Simulation summary

We ran r²SCAN on FeTiSi [#189] and found that its states at the Fermi level is 0.45 per eV per atom.
We ran r²SCAN+rVV10 on Ba4PuCl10 [I4/m] and found that its electron mass (in the ab plane) is 1.1 m_e and its electron mass (along c) is 0.76 m_e.
We ran HSE on Bi2MnInO6 [P1] and found that its calculated least direct gap is 2.69 eV and its calculated band gap with spin-orbit coupling is 2.50 eV.
When Pr4Pd10In21 [C2/m] is calculated with r²SCAN, the plasma frequency is 3.37 eV, the rms Fermi velocity is 5.39 ×10⁵ m/s, the resistivity times mean free path is 25.1 ×10⁻¹⁶ Ω m², the lowest plasma frequency is 1.90 eV, the highest plasma frequency is 5.07 eV and the resistivity times mean free path along best axis is 11.7 ×10⁻¹⁶ Ω m².
We ran r²SCAN on YTiNi2 [P4/mmm] and found that its colour CIELAB (L*) is 76, its colour CIELAB (a*) is 2, its colour CIELAB (b*) is 7 and its colour CIELAB (C*) is 7.
We ran r²SCAN+U on VCa2BaF8 [#10] and found that its electron density of states mass is 0.37 m_e, its effective density of conduction states at 300 K is 5.5e+18 per cm³, its distance to the next conduction band of its spin is 0.59 eV, its distance to the conduction bottom of the other spin is 0.13 eV, its hole mass is 8.4 m_e and its hole density of states mass is 8.4 m_e.
We ran r²SCAN+rVV10 on PuScNa2Se4 [#10] and found that its sizes of spin moments (with spin-orbit coupling, Pu) is 4.59 μB and its net spin moment (with spin-orbit coupling) is 4.85 μB per formula unit.
When NiTeO4 [#10] is calculated with r²SCAN+U+rVV10, the nearest neighbours (Te–O) is 1.87 Å and the nearest neighbours (Ni–O) is 2.04 Å.
We ran r²SCAN+rVV10 shifted to the HSE06 gap on BiCaBaI [#166] and found that its refractive index at 589 nm (across c) is 2.87 and its refractive index at 589 nm (along c) is 2.73.
When C15H15NO4 [P-1] is calculated with r²SCAN+rVV10, the energy of formation is -0.25 eV/atom.
We ran r²SCAN+rVV10 on InYSe3 [#160] and found that its mean electron mass is 0.21 m_e.
When Ni2VS3 [P21/m] is calculated with r²SCAN+rVV10, the electrons per atom (filled shells, Ni 3d) is 8.7, the band centre from the Fermi level (filled shells, Ni 3d) is -2.23 eV, the electrons per atom (filled shells, V 3d) is 3.9, the band centre from the Fermi level (filled shells, V 3d) is -2.61 eV, the electrons per atom (filled shells, S 3p) is 4.5 and the band centre from the Fermi level (filled shells, S 3p) is -4.38 eV.